First-principles data

r²SCAN+rVV10//PBE0-D3(BJ) predicts that the gas-phase reaction MoOBr → MoO + Br (remark: not checked against measurements) has a reaction enthalpy at 298 K of 405.7 kJ mol⁻¹.
PW6B95-D3(BJ)//ωB97X-D3(BJ) predicts that the reactant complex of the gas-phase addition MoO2Cl2 + CH3OH → MoO(CH3O)(OH)Cl2 (singlet) (remark: not checked against measurements) has an enthalpy change from the free reactants at 298 K of -42.5 kJ mol⁻¹.
PBEsol on rescaled r²SCAN geometries gives an extra N atom in amorphous W2N (mean over cells, most stable site half filled in equilibrium with ideal N2 gas) (remark: not checked against measurements; the glass itself settled at a site, which makes this unsure; a learned potential made the glass) a log₁₀[p_gas(25 °C)/bar] of -47.6, a log₁₀[p_gas(100 °C)/bar] of -36.2 and a log₁₀[p_gas(400 °C)/bar] of -16.0.
r²SCAN on PBEsol geometries predicts that randomly placed C vacancies in TiC [Fm-3m] (5.8 per 100 lattice sites, or 12% of the C sites) has a N(EF) of 0.23 states/(eV atom).
harmonic transition-state theory on rev-vdW-DF2 gives the elementary step HfCl4* → HfCl3* + Cl* on the Si-terminated (210) surface of HfSi (cell with b < c < a) (remark: this method missed its lab check on barriers) a lg(k_fwd/s⁻¹) at 200 °C of 8.4, a lg(k_fwd/s⁻¹) at 300 °C of 9.2, a lg(k_fwd/s⁻¹) at 400 °C of 9.7, a log10 kb (s⁻¹ per site, unit coverages) at 300 °C of 8.9 and a reactive sticking coefficient at 300 °C (log10) of 0.0.
RPBE//rev-vdW-DF2 gives the reaction HCOOH* + F* → HCOO* + HF* on the Ru(0001) surface (remark: a lower minimum lies just before the saddle; the top lies below the separated reactants or products) a reaction barrier referenced to the separately adsorbed reactants of -0.06 eV.
LAK on r²SCAN geometries gives an In atom (bonded to 5 O at 2.08 to 2.28 Å) in In-Ga-Zn oxide (amorphous, 2:1:1 metal atomic ratio) (sample 1, generated by quenching, no defect introduced) (remark: such values missed their lab check, which had only other elements; a learned potential made the glass; the sign means little, as η is near 1) a ¹¹⁵In C_Q of 139 MHz.
r²SCAN+rVV10 predicts that wurtzite AlN with Lu on 16.7% of the cation sites (stress-free, one quasi-random Al40Lu8N48 cell) (remark: this method missed its lab check) has a high-frequency relative permittivity ε∞ perpendicular to c of 4.63 and an extraordinary component of the high-frequency dielectric tensor, E ∥ c of 4.81.
r2SCAN gives the (100) surface of Al [Fm-3m] (16.0 Å slab, relaxed in the 1×1 cell, cut between atomic planes 1.99 Å apart, for the outermost Al atom) a z − z_bulk (z along the outward surface normal) of 0.01 Å, a lateral displacement relative to the bulk-terminated position of 0.00 Å, a Bader charge of 0.02 e and a closest Al–Al separation of 2.823 Å.
PBEsol on r²SCAN+rVV10 geometries predicts that a slab model of the monoclinic HfO2 (001) surface (P21/c, free-standing, 6 cation layers) (1 O per face in a 26 Å² surface unit cell, each replaced with 2 Cl) (remark: not checked against measurements) has a γ_surf (mean of both faces, relative to the crystal and free HCl and H2O at 0 K) of 0.74 J m-2, a relative energy (references: monoclinic P21/c bulk, free HCl and free H2O, 0 K) of 202.9 meV per cation, a reaction energy relative to the bare film per O replaced by 2 Cl, consuming HCl and releasing H2O (negative if favorable) of -1.579 eV and a magnitude of the vacuum potential step across the slab of 0.00 eV.
PBEsol gives TiO2 in its rutile form ((100) film clamped to the lattice of IrO2, space group Pnn2) (remark: not checked against measurements) a total-energy difference (strained minus stress-free cell) of 126.6 meV per formula unit, an average biaxial stress (+ tensile, − compressive) of 6.4 GPa, an in-plane strain imposed via the basal lattice parameter (positive = tensile) of -2.63 % and an in-plane lattice-mismatch strain via c (negative if compressive) of 7.32 %.
ωB97M-V/SMD//B3LYP-D4 predicts that the second transition state in the aqueous oxidation of the Si-H bond of Si(SiH3)F2-H (a cluster model of silicon) by peracetic acid (3 further explicit waters, etchant at 1 mol/L, multistep oxidation; at this point: H-O forms, Si-H breaks, O-O breaks and H transfer) has a Wiberg bond index of the Si–H bond to the leaving group of 0.57, an IAO atomic charge at the Si centre of 1.39 e and an intrinsic atomic orbital (IAO) charge of the departing hydrogen of -0.19 e.
r²SCAN+rVV10 gives AlEt3 adsorbed on bare θ-TaN(0001), ending in Ta (intact molecule, surface coverage 1.12 nm^-2) (remark: the surface is metastable, as it has a lower form; some Bader basins are ill defined) a net QTAIM charge of the adsorbate of -0.61 e.
RPBE-D3(0) on r²SCAN+rVV10 geometries gives one HF molecule on free-standing monolayer 1H-WSe2 with two Se vacancies, one in each face and as close as they can be (remark: r2SCAN+rVV10 missed its lab check on the few such cases measured; the molecule can also react with the sheet) an Ead at the equilibrium physisorption distance (negative means bound) of -0.400 eV.
r2SCAN gives Zn0.67Mg0.33O (wurtzite), Hf content 2.08% of cation sites, compensating cation vacancies 2.08% of cation sites (zero pressure, one Zn30Mg16HfO48 SQS) (remark: not checked against measurements) an a-axis lattice parameter of 3.272 Å and a lattice parameter c of 5.106 Å.
r2SCAN gives HfO2:Er (Pca2₁, 12.5% cation-site substitution, 3.12% of O sites vacant for charge balance) (zero pressure, one Hf28Er4O62 SQS) (remark: not checked against measurements) an a-axis lattice parameter of 5.259 Å, a b lattice parameter of 5.065 Å and a lattice parameter c of 5.119 Å.
rev-vdW-DF2 gives the band of the rock of CH3 bonded to Si (mixed with the antisymmetric Si-C stretch of CH3 bonded to Si; the 2nd highest in wavenumber of 3 such; 2 modes per cell) at the reacting site after the step O-H* + SiMe3(NMe2) → O-SiMe3* + HNMe2 on silicon (100)-(2×1) surface with one OH group and one hydrogen atom per dimer and the groups lined up on one side of the row (1.2 nm² supercell) (remark: not checked against measurements; the product may have lower forms) an IIR per cell (E ⊥ surface) of 1.5 km/mol.
r2SCAN gives Zr-site Hf paired with H at an interstitial site (Hf_Zr–H_i) in monoclinic ZrO2 [P2_1/c] (charge -1, C1 symmetry, local vibrational mode: the 3rd highest of 3) a kinetic energy distribution (KED) fraction for the H atom in the defect of 0.78, a normalized kinetic energy distribution (KED) weight in the mode for a neighboring O atom 2.17 Å away from the defect's H of 0.09 and a normalized kinetic energy distribution (KED) weight in the mode for a neighboring O atom 2.26 Å away from the defect's H of 0.06.
harmonic transition-state theory on RPBE//rev-vdW-DF2 gives the reaction CH3CH(CH3)NH* → CH3CH(CH3)N* + H* on Si-terminated CoSi2(111) a lg(k_fwd/s⁻¹) at 200 °C of -1.0, a lg(k_fwd/s⁻¹) at 300 °C of 1.5, a lg(k_fwd/s⁻¹) at 400 °C of 3.3 and a log10 kb (s⁻¹ per site, unit coverages) at 300 °C of 6.5.
scalar-relativistic PBE0 predicts that the Ta + Au system (two neutral atoms in free space) (lowest state found, E(AB) − E(A) − E(B)) (remark: not checked against measurements; lacks spin-orbit coupling, which matters here) has an interatomic potential energy U(r) at r = 1.8 Å of 5.651 eV, an interatomic potential energy U(r) at r = 2 Å of 0.450 eV and an interatomic potential energy U(r) at r = 2.2 Å of -1.699 eV.
transition-state theory on r²SCAN+rVV10 gives one H2 molecule in amorphous SiO2 (at one cell's bottleneck, in a ring of 7 Si and 7 O atoms, centred 2.27 Å from the nearest atom of the undisturbed glass, closest contact H to O 2.11 Å) (remark: not checked against measurements; a learned potential made the glass; uncertain by an order of magnitude or more) a log₁₀[P/(mol m⁻¹ s⁻¹ Pa⁻¹)] (that cell, dilute gas, 25 °C) of -19.6, a log₁₀[P/(mol m⁻¹ s⁻¹ Pa⁻¹)] (that cell, dilute gas, 200 °C) of -17.1, a log₁₀[P/(mol m⁻¹ s⁻¹ Pa⁻¹)] (that cell, dilute gas, 400 °C) of -15.7 and a log₁₀[P/(mol m⁻¹ s⁻¹ Pa⁻¹)] (that cell, dilute gas, 900 °C) of -14.3.
ωB97X-D3(BJ) gives gaseous SiF3(NEt2)⁻ (doublet, anion of: (diethylamino)trifluorosilane) (remark: the ion is at best metastable) a vibrational zero-point energy of 4.017 eV.
PBE0-D3(BJ)//ωB97X-D3(BJ) predicts that fragmentation of a free PH molecule into the P⁻ anion and atomic hydrogen upon electron capture (remark: not checked against measurements) has a thermochemical threshold Eth(0 K) of 2.29 eV.
r2SCAN gives a free-standing 1.86 nm thick (111) film of Cu [Fm-3m] (thickness: 9 atomic layers, adsorbate: F (ordered, top side only), coverage: 9 atoms/nm²) (remark: this method missed its lab check on elements' work functions) a work function Φ averaged over both faces of 5.74 eV.
HSE06 ΔSCF on r²SCAN geometries gives a vacancy of Zn next to interstitial H in InGaZnO4 [P2/m] (Ga and Zn ordered in rows, charge -1, atom: O with 2 Ga at 1.85 Å and 1 Zn at 2.17 Å, 2.0 Å from the defect) (remark: such values missed their lab check) a ΔEB(O 1s) relative to the same site in the perfect lattice of -1.03 eV and an O 1s binding energy minus its site-averaged value in the defect-free lattice of -0.76 eV.
r2SCAN predicts that Ti-alloyed polar Pca2₁ Hf0.5Zr0.5O2 with Ti on 6.25% of cation sites ((111) film, -1% biaxial strain, one Hf15Zr15Ti2O64 SQS) (remark: not checked against measurements) has an a-axis lattice parameter of 5.236 Å, a b lattice parameter of 5.012 Å and a lattice parameter c of 5.047 Å.
r2SCAN gives Si on As's site in zinc-blende GaAs [F-43m] (charge -1) a distance between Si and its 4 nearest Ga neighbours of 2.38 Å and a radial force constant kr between Si and each of its 4 nearest Ga neighbours of 7.8 eV/Å².
r2SCAN gives F on O's site in amorphous In-Ga-Zn oxide (In:Ga:Zn = 2:3:1) (charge +1, as a fluoride ion, with F bonded to Ga at 1.89 Å, In at 2.12 Å) (remark: a learned potential made the glass) a harmonic wavenumber of the highest localised defect vibration (host immobilised) of 503 1/cm and a q_Bader of that F of -0.80 e.
r²SCAN+rVV10 gives a lone zirconium (Zr) atom on free-standing monolayer hexagonal BN with a single B vacancy whose 3 surrounding atoms are O-substituted (remark: not checked against measurements; a trap on the path costs more to leave; the highest hop lies on one face, not in the crossing; assumes that the spin changes freely) an energy barrier for passing through the monolayer from the landing site of 1.24 eV.
r²SCAN with semicore states gives a Ga atom (bonded to 4 O at 1.85 to 1.88 Å) (the higher in coupling of 2 such) in In-Ga-Zn oxide (amorphous, 1:3:2 metal atomic ratio) (sample 7, generated by quenching, no defect introduced) (remark: such values missed their lab check; a learned potential made the glass) a ⁷¹Ga C_Q of 17.4 MHz.
r²SCAN-D4//ωB97X-D3(BJ) predicts that the gas-phase dissociative electron attachment e⁻ + Mo(NtBu)2(NH2)2 → Mo(NtBu)(NH2)2⁻ + NtBu (remark: not checked against measurements) has a thermochemical threshold Eth(0 K) of 4.26 eV.
optB88-vdW//rev-vdW-DF2 gives CH3-covered Mo(110) (1.12 nm² surface supercell) (remark: a forced packing, past saturation) an average E_ads at 11.6 adsorbates/nm², negative for exothermic adsorption of -1.69 eV.